Formula & Space group & Theory & ρ [g/cc] & Signed distance to the hull of all other phases (positive above) [meV atom⁻¹] & Cohesive energy per atom [eV atom⁻¹] & Electronic density of states at the Fermi level N(E$_{F}$) [per eV per atom] \\
\hline
Bi$_{2}$Eu$_{2}$Ca$_{2}$O & I4/mmm & r²SCAN+rVV10 & 7.10 & -20 & 4.22 & 0.04 \\